monoclinic ZrO₂ (No. 14), chlorine-magnesium pair (ClO–MgZr), charge +3, on the O site with 3 Zr at 2.05 to 2.16 Å, atom: Mg with 5 O at 1.94 to 2.18 Å and 1 Cl at 2.44 Å, part of the defect by HSE06 ΔSCF on r2SCAN geometries (remark: such values missed their lab check, which had only other elements; the frozen core may make Mg's shifts 10 to 20% too large) => Mg 2p core-level binding energy shift relative to substitutional Mg on the Zr site in charge state -2 1.03 eV
interstitial Be in amorphous TiN, initially placed in the largest voids and relaxed, averaged over sites by r2SCAN meta-GGA (remark: this method missed its lab check; a learned potential made the glass; single hops understate the barrier to diffusion) => smallest single-jump activation barrier 1.20 eV, E_sol at the TS of the minimum-barrier hop (vs. bulk Be) 0.98 eV
layered hexagonal (held flat) GaN with Mg on 12.5% of the cation sites and Ge on 12.5% of the cation sites, stress-free, one quasi-random Ga36Mg6Ge6N48 cell by r2SCAN+rVV10 => effective coordination number of Ga 3.7, d_mean(Ga), bond length 1.954 Å, effective coordination number of Ge 4.1, d_mean(Ge), bond length 1.912 Å, effective coordination number of Mg 4.2, d_mean(Mg), bond length 2.074 Å
NbC (No. 225), vacancy-assisted gold migration, C-site species + V_C pair, chemical-potential range cut off by elemental precipitation or spontaneous vacancies, stability against other compounds not imposed by r2SCAN meta-GGA (remark: this method missed its lab check; diffusion in real samples may be far faster) => diffusion activation energy at the equilibrium vacancy concentration under Nb-rich conditions 3.38 eV, diffusion activation energy at the equilibrium vacancy concentration under C-rich conditions 3.44 eV
reconstructed OH-terminated amorphous InGaZnO₄ surface with 1.7 HCl/nm² added, recoil ejection of GaCl from the surface, one trajectory at 0 K in a 1.16 nm² cell, GaCl recoiling as a unit along the outward normal with 9.045 eV, with 3 Ga-O bonds to the surface and Ga 1.71 Å under the highest atom, departing fragment: kicked atoms with clinging ligands, less any broken away by r2SCAN molecular dynamics (remark: may be off, as the trajectory didn't conserve energy well; a learned potential made the glass) => sphere-projected magnetic moment of the leaving fragment at 13.3 fs 0.00 Bohr magnetons, sphere-projected magnetic moment of the leaving fragment at 26.8 fs 0.00 Bohr magnetons, sphere-projected magnetic moment of the leaving fragment at 44.8 fs 0.00 Bohr magnetons, sphere-projected magnetic moment of the leaving fragment at 68.8 fs 0.00 Bohr magnetons, sphere-projected magnetic moment of the leaving fragment at 100.3 fs 0.00 Bohr magnetons, sphere-projected magnetic moment of the leaving fragment at 139.3 fs 0.00 Bohr magnetons
α-cristobalite SiO₂(101) with an F coverage of 4.9 nm⁻², ligand transfer F* + AlH(CH3)2 → H* + AlF(CH3)2, which hands H to a top Si atom (originally bonded to 3 O and 1 F), simulation cell with a 1.63 nm² cross-section parallel to the surface by rev-vdW-DF2//r2SCAN+rVV10 (remark: not checked against measurements) => initial-state adsorption energy E_ads (negative values indicate binding) -0.42 eV, E_rxn, isolated reactants to isolated products -0.57 eV, reaction energy before product desorption, relative to the separated reactants -0.97 eV, energy change on desorption of the gaseous product 0.40 eV
β-Si₃N₄(0001) with surface densities of 6.0 nm⁻² for NH₂ and 6.0 nm⁻² for NH, band of the free N-H stretch of weakly hydrogen-bonded NH2 bonded to Si (one mode per cell) at the reacting site before the step N-HfCl2(NH2)* + NH3 → N-HfCl(NH2)2* + HCl (earlier: HfCl4 binds at N-H and loses Cl as HCl, then NH3 replaces the grafted group's Cl with NH2, releasing HCl), cell covering 1.5 square nanometres by DFT (PBEsol) (remark: not checked against measurements; rough, from few k-points) => in-plane IR intensity per cell (x + y) 39 km/mol
amorphous SrTiO₃ network, reaction Ti-O + NH3 → Ti-NH2 + H-O of one molecule with one Ti-O bond, averaged over 3 representative bonds by PBE0-D3(BJ) on r2SCAN+rVV10 geometries (remark: barely checked against measurements; a learned potential made the glass; probably about 0.2 eV too low, to judge by coupled cluster on molecules; the search is unsure in glasses with a metal; at some sites the attacked bond doesn't fully break) => ETS (vs. free gas + empty glass) 1.78 eV
amorphous oxide of In and Zn in the atomic ratio 1:5, In atom (bonded to 6 O; 3.85 Å from the defect) at interstitial H (charge -1; as a hydroxyl; nearest metals Zn at 2.4 Å, Zn at 2.4 Å, Zn at 2.6 Å, Zn at 2.8 Å and In at 2.9 Å) by HSE06 on r2SCAN geometries (remark: such values missed their lab check, which had only other elements; a learned potential made the glass; it may ionize in a larger cell; metals trap two of the electrons, and in HSE06 such forms are almost never as stable as charge +1) => C_Q (e²qQ/h) of ¹¹⁵In 144 MHz
α-Al₂O₃, carbon-zirconium pair (CO–ZrAl), charge +1, C1 symmetry, atom: the defect's C, with 1 O, 3 Al and 1 Zr as neighbours by r2SCAN meta-GGA => largest eigenvalue of the on-site force-constant matrix (all other atoms held fixed) 29.6 eV/Å², self-force constant along the middle principal axis with the rest of the lattice frozen 23.3 eV/Å², smallest eigenvalue of the on-site force-constant matrix with all other atoms held fixed 14.2 eV/Å²
monoclinic HfO₂, indium-yttrium pair (InHf–YHf), charge -1, spin 1/2, about C1 symmetry, nucleus: O with 2 Hf at 2.14 to 2.18 Å, 1 In at 2.19 Å and 1 Y at 2.32 Å, 2.47 Å from the atom with the most spin by DD-PBE0 on HSE06 geometries (remark: this charge is never the stable one) => isotropic hyperfine parameter a for ¹⁷O -14.9 MHz, ¹⁷O dipolar hyperfine coupling T (A∥ = a_iso + 2T) -16.4 MHz, spin density integrated over the atom's Voronoi cell 0.096 electrons
the reaction SiBr2N(CH3)2* → SiBrN(CH3)2* + Br* on Si/Ti-terminated C54-TiSi2(131) (axes a < b < c) by rev-vdW-DF2 (remark: the path may not begin at the reactant's pose) => Si-Br bond length in the transition state (breaking bond) 2.79 Å, absolute value of the transition-state imaginary frequency, frozen slab 41 1/cm, net Bader charge of the adsorbate at the transition state -0.75 e, zero-point vibrational energy correction to the forward reaction barrier 0.02 eV
zinc blende ZnO with Na on 16.7% of the cation sites and Ga on 16.7% of the cation sites, stress-free, one quasi-random Zn32Na8Ga8O48 cell by DFT (PBEsol) (remark: not checked against measurements) => unit-cell edge length a 4.606 Å
vapor-phase ligand metathesis of WO₂Cl₂ with AlH(CH₃)₂ giving WH(O)₂Cl and Al(CH₃)₂Cl by ωB97X-D3(BJ) => TS entropy at 298 K and 1 bar relative to separated reactants (singlet pathway, step 2 of 2) -182.3 J/(mol K), zero-point energy contribution to the transition-state enthalpy relative to the separated reactants (singlet pathway, step 2 of 2) 9.6 kJ/mol
amorphous oxide of In and Zn in the atomic ratio 1:1, Zn atom (bonded to 3 O; to 4 O without the defect; 3.42 Å from the defect) at an O vacancy with one H 3.6 Å away (charge -1; as H on metal; the missing O was bonded to 1 In and 3 Zn; the metals nearest to the vacant site are In at 2.0 Å, Zn at 2.1 Å, In at 2.4 Å, In at 2.6 Å and Zn at 3.1 Å) by HSE06 on r2SCAN geometries (remark: such values missed their lab check; a learned potential made the glass; it may ionize in a larger cell; metals trap two of the electrons, and in HSE06 such forms are almost never as stable as charge +1) => ⁶⁷Zn quadrupolar coupling constant C_Q 51.6 MHz
surface reaction CH₃OH* → CH₃* + OH* on the (211) facet of Rh precovered with 1.7 acac nm⁻², 1.78 nm² cell, acac: acetylacetonate by RPBE//rev-vdW-DF2 (remark: the clean surface's cell may differ in width) => change in apparent activation energy relative to the clean surface, both measured from the gas phase 0.03 eV
monoclinic (P21/c) Hf0.5Zr0.5O2 with Al on 6.25% of the cation sites and F on 3.12% of the anion sites, stress-free, one quasi-random Hf15Zr15Al2O62F2 cell by DFT (PBEsol) (remark: not checked against measurements) => mean optical dielectric constant 4.96
F loss from SiFI₃* to give SiI₃* and F* on the Si-terminated (210) facet of HfSi (axis convention b < c < a) by optB88-vdW//rev-vdW-DF2 (remark: the same calculation in rev-vdW-DF2 missed its lab check; it probably has a faster way to split) => transition-state energy referenced to the vapor-phase reactant -1.53 eV
Mg/Ta co-doped tetragonal Hf₀.₅Zr₀.₅O₂ (P42/nmc) with 3.12% Mg and 6.25% Ta on the cation sites, 0 GPa, Zr₁₅Hf₁₄Ta₂MgO₆₄ quasirandom supercell, single configuration by HSE06 on r2SCAN+rVV10 geometries (remark: not checked against measurements; the tetragonal cell is distorted, and is tetragonal only on average) => theoretical energy gap (counting any defect levels) 5.51 eV
the reaction SiHCl3* → SiCl3* + H* on Si-terminated TaSi2(10-12) precovered with 11.8 Si per nm², 1.53 nm² cell by r2SCAN+rVV10//rev-vdW-DF2 (remark: the same calculation in rev-vdW-DF2 missed its lab check on clean surfaces' barriers) => activation barrier relative to the adsorbed reactant 0.74 eV, transition-state energy referenced to the vapor-phase reactant 0.25 eV
W (No. 229), ordered alloy formed by replacing 1 out of every 16 W atoms with S, P4mm W₁₅S cell, zero net charge, [100] tensile loading, transverse and shear stresses relaxed by r2SCAN meta-GGA (remark: the cell distorts with no load, and only one orientation of that was followed) => deformation energy ΔE at 11.2% strain in tension 157.2 meV atom⁻¹, deformation energy ΔE at 12.5% strain in tension 186.2 meV atom⁻¹, deformation energy ΔE at 15% strain in tension 238.6 meV atom⁻¹, deformation energy ΔE at 17.5% strain in tension 290.3 meV atom⁻¹, deformation energy ΔE at 20% strain in tension 340.5 meV atom⁻¹
Cl-substituted OH/Si(111) (one OH atop each outermost Si, 2.6 OH per nm² replaced), reaction OH(surface) + 1/2 Cl2(g) → Cl(surface) + 1/2 O2(g) + 1/2 H2(g), simulation cell with a 1.15 nm² cross-section parallel to the surface by RPBE//r2SCAN+rVV10 (remark: r2SCAN+rVV10 missed its lab check on metals) => mean reaction energy between zero coverage and this coverage 1.32 eV
loss of one O atom from adsorbed HCOOH to the Mo(110) surface, leaving CHOH* and O*, at a (CH₃)₃CN precoverage of 2.9 per nm², 1.75 nm² of surface per periodic cell by harmonic transition-state theory on r2SCAN+rVV10//rev-vdW-DF2 (remark: the same calculation in rev-vdW-DF2 missed its lab check on clean surfaces' barriers) => log10(k1/s⁻¹), forward step, T = 200 °C 9.2, log10(k1/s⁻¹), forward step, T = 300 °C 9.9, log10(k1/s⁻¹), forward step, T = 400 °C 10.4, log10 of the reverse rate constant in s⁻¹ at 300 °C, per site at unit coverages -4.2
SnSSe-on-ZrSe₂ bilayer, with the SnSSe layer ordered S-Sn-Se upward, going from AbC AbC to AbC BcA stacking by sliding, stacking listed bottom to top, anions in uppercase, layers strained to a common in-plane lattice constant by DFT-LDA (remark: not checked against measurements) => lattice constant 3.702 Å
wurtzite CdS, interstitial silicon atom (Siᵢ), growth conditions chosen to minimise the dopant's formation energy, Si chemical potential 0 eV referenced to the element by r2SCAN+rVV10 with HSE06 band edges (remark: a lower state may be missing; not checked against measurements) => defect formation energy of the -1 charge state for EF at the valence band edge 5.71 eV, defect formation energy of the -2 charge state for EF at the valence band edge 8.30 eV
amorphous form of Ga₂O₃, O atom (bonded to 3 Ga; 1.98 Å from the defect) at interstitial H (charge -1; as a hydroxyl; nearest metals Ga at 2.3 Å, Ga at 2.5 Å, Ga at 2.7 Å, Ga at 2.8 Å and Ga at 3.0 Å) by LAK on r2SCAN geometries (remark: such values missed their lab check; a learned potential made the glass; metals trap two of the electrons; includes a lasting rearrangement of the glass) => ¹⁷O quadrupolar coupling constant C_Q 3.60 MHz
amorphous In-Ga-Zn oxide (In:Ga:Zn = 2:1:3), O atom (bonded to 2 In and 1 Zn; 2.95 Å from the defect) at an O vacancy (charge +2; the missing O was bonded to 2 In and 1 Zn; nearest metals Zn at 2.3 Å, In at 2.3 Å, In at 2.8 Å, In at 3.1 Å and In at 3.2 Å) by r2SCAN meta-GGA (remark: such values missed their lab check; a learned potential made the glass) => ¹⁷O quadrupolar coupling constant C_Q 4.35 MHz, electric field gradient asymmetry parameter 0.69
AlAs (F-43m), Fe on Al's site at the Al core of the 30° Shockley partial, Burgers vector 1/6⟨112⟩, line along ⟨110⟩, glide plane (111), core structure: glide set, with its core atoms paired along the line, one defect per 16.1 Å of line by r2SCAN meta-GGA (remark: this method missed its lab check in Si) => binding energy to the dislocation in charge state 0 (positive = attractive) 0.49 eV
anatase-type TiO₂ doped with 1 Ti-site Sb and 1 O-site N per 16 formula units, lowest-energy configuration found, zero stress, SG Pm, ideal anatase axes a ≤ b, single-domain, 0 K, strain held fixed by DFT-LDA (remark: the same calculation in r2SCAN+rVV10 missed its lab check) => average total (electronic + ionic) dielectric constant 40.4, static dielectric constant along a 47.0, zero-frequency dielectric constant for E ∥ b 48.4, static permittivity parallel to the c axis 25.9
MoN (Pnma), Sn on N's site, rich limits set by the pure elements or spontaneous vacancies, ignoring other compounds by optB86b-vdW on r2SCAN geometries (remark: not checked against measurements; the perfect host can distort, which makes this less sure) => dissolution energy of Sn from bulk Sn (Mo-rich) 7.94 eV, dissolution energy of Sn from bulk Sn (N-rich) 9.02 eV
HfO₂/SiO₂/strained-Si₀.₅Ge₀.₅(001) stack (Si in-plane lattice parameter), Si atom (bonded to 1 O at 1.70 Å, 1 Si at 2.42 Å and 1 Ge at 2.47 Å; 0.0 Å from the defect's centre; at the Si0.5Ge0.5/SiO2 interface at the channel's lower face) at a Si dangling bond (backed by one Ge, one O and one Si) (charge -1; at the Si0.5Ge0.5/SiO2 interface at the channel's lower face) in a stack by r2SCAN ΔSCF on HSE06 geometries (remark: atoms' shifts narrowly missed their lab check; one small model of the interface; the alloy is an ordered stand-in; the frozen core made Si's shifts 12% too large in test molecules) => ΔBE (Si 2p, same atom, with defect minus without) -1.48 eV
bare Ir(111), Mo atom (in Cl2MoO; bonded to O and 2 Cl, and to 2 Ir of the surface) of the adsorbed product of the step MoO2Cl2 → MoOCl2* + O*, coverage 0.98 per nm² by r2SCAN+rVV10 (remark: the product may have lower forms) => Mo-O bond distance 1.74 Å, length of the shortest molybdenum–chlorine bond 2.26 Å, distance from Mo to its farthest bonded Cl neighbor 2.34 Å, length of the shortest bond from molybdenum to surface iridium 2.37 Å, length of the longest bond from molybdenum to surface iridium 2.73 Å, z coordinate relative to the highest non-hydrogen atom of the slab without adsorbate 2.1 Å